First-principles data

Si(001)-(2×1) with no spectator adsorbates around the reaction site, reaction GaCH3* → Ga* + CH3* (decomposition of an adsorbed fragment; the group's CH3 moves to a surface Si atom that is two bonds from its site) bridging the two atoms of one dimer (Si and Si), 2.36 nm² surface cell by transition-state theory on RPBE//r²SCAN+rVV10 (remark: r2SCAN+rVV10 missed its lab check on barriers; the surface rearranged as it relaxed) → base-10 logarithm of the rate constant (s⁻¹) at 400 °C, with the start of the path as the reference state 6.0, base-10 logarithm of the rate constant (s⁻¹) at 600 °C, with the start of the path as the reference state 7.5, base-10 logarithm of the rate constant (s⁻¹) at 800 °C, with the start of the path as the reference state 8.4, base-10 logarithm of the rate constant (s⁻¹) at 1000 °C, with the start of the path as the reference state 9.1
clean Ir(111), reaction NMe2* → MeN=CH2* + H* (ligand's decomposition on a metal; following HNMe2 → NMe2* + H), 1.02 nm² surface cell by transition-state theory on RPBE//r²SCAN+rVV10 → lg(k/s⁻¹) at 100 °C 7.4, lg(k/s⁻¹) at 200 °C 8.5, lg(k/s⁻¹) at 300 °C 9.2, lg(k/s⁻¹) at 400 °C 9.8
hydroxylated α-Al₂O₃(0001) with 15.3 bridging OH/nm², reaction O-H* + Hf(NEt2)4 → O-Hf(NEt2)3* + HNEt2 (first ligand exchange), 1.37 nm² surface cell by transition-state theory on HSE06-D3(BJ)//r²SCAN+rVV10 (remark: r2SCAN+rVV10 missed its lab check on barriers; a higher saddle may lie on the way) → base-10 logarithm of the rate constant (s⁻¹) at 100 °C, with the adsorbed state as the initial state 3.9, base-10 logarithm of the rate constant (s⁻¹) at 200 °C, with the adsorbed state as the initial state 5.7, base-10 logarithm of the rate constant (s⁻¹) at 300 °C, with the adsorbed state as the initial state 6.9, base-10 logarithm of the rate constant (s⁻¹) at 400 °C, with the adsorbed state as the initial state 7.8
bare GaSb(110), reaction As (adatom) + Sb (top layer) → As (top layer) + Sb (adatom) (an adatom's exchange into the top layer), 1.58 nm² surface cell by transition-state theory on HSE06-D3(BJ)//r²SCAN+rVV10 (remark: not checked against measurements; a lower path may exist) → lg(k/s⁻¹) at 400 °C 6.9, lg(k/s⁻¹) at 550 °C 7.9, lg(k/s⁻¹) at 700 °C 8.5
(100)-oriented HfF₄ surface, ligand transfer F* + Hhfac → hfac* + HF, which hands hfac to a top Hf atom (originally bonded to 6 F), 1.52 nm² surface cell by transition-state theory on rev-vdW-DF2//r²SCAN+rVV10 (remark: r2SCAN+rVV10 missed its lab check on barriers; the products lie above the transition state) → base-10 logarithm of the forward rate constant in s⁻¹ at 150 °C, with the adsorbed state as the initial state 6.9, base-10 logarithm of the forward rate constant in s⁻¹ at 250 °C, with the adsorbed state as the initial state 8.0, base-10 logarithm of the forward rate constant in s⁻¹ at 350 °C, with the adsorbed state as the initial state 8.8
AlN(10-10) surface terminated by one NH₂ per top-layer Al and one H per top-layer N, reaction N-H* + SiH3(NiPr2) → N-SiH3* + HNiPr2 (first ligand exchange), 0.93 nm² surface cell by transition-state theory on ωB97M-V//r²SCAN+rVV10 (remark: r2SCAN+rVV10 missed its lab check on barriers; a higher saddle may lie on the way) → base-10 logarithm of the rate constant (s⁻¹) at 100 °C, with the adsorbed state as the initial state -1.5, base-10 logarithm of the rate constant (s⁻¹) at 200 °C, with the adsorbed state as the initial state 1.2, base-10 logarithm of the rate constant (s⁻¹) at 300 °C, with the adsorbed state as the initial state 2.9, base-10 logarithm of the rate constant (s⁻¹) at 400 °C, with the adsorbed state as the initial state 4.0
hydroxylated α-cristobalite SiO₂(101) with 4.9 single silanols per nm², reaction O-WF5* + ZnEt2 → O-WEtF4* + ZnEtF (ligand swap with a co-reactant; following O-H* + WF6 → O-WF5* + HF; the grafted W is bonded to one O of the surface), 1.63 nm² surface cell by transition-state theory on HSE06-D3(BJ)//r²SCAN+rVV10 with a ωB97M-V cluster correction (remark: not checked against measurements; a higher saddle may lie on the way; the products lie above the transition state) → base-10 logarithm of the rate constant (s⁻¹) at 100 °C, with the adsorbed state as the initial state 2.8, base-10 logarithm of the rate constant (s⁻¹) at 200 °C, with the adsorbed state as the initial state 4.6, base-10 logarithm of the rate constant (s⁻¹) at 300 °C, with the adsorbed state as the initial state 5.8, base-10 logarithm of the rate constant (s⁻¹) at 400 °C, with the adsorbed state as the initial state 6.7
H-terminated Si(001)-(2×1) except at the reaction site, reaction SiH3CH3(g) → SiH3* + CH3* (dissociative adsorption; SiH3 goes to the Ge atom and CH3 to the Si atom) at the two atoms of one dimer (bare Si and bare Ge), 2.36 nm² surface cell by transition-state theory on r²SCAN+rVV10 (remark: this method missed its lab check on barriers) → base-10 logarithm of the rate constant (s⁻¹) at 800 °C, with the adsorbed state as the initial state 5.5, base-10 logarithm of the rate constant (s⁻¹) at 1000 °C, with the adsorbed state as the initial state 6.6